Calculated properties

HfWVC3 [P-3m1], P-3m1 order with 0% unlike pairs by GGA-PBE -> E_f -0.40 eV/atom